tetragonal Ge1 Mo1 Si1 [I4mm], biaxially strained by -1.2% in the (110) plane / GGA-PBEsol / lattice parameter a: 3.233 angstrom / c lattice constant: 7.912 angstrom / density: 7.897 g/cc / average nearest-neighbor distance ⟨d_NN⟩: 2.592 angstrom / min. Si–1NN distance: 2.591 angstrom / maximum first-shell bond length around silicon: 2.695 angstrom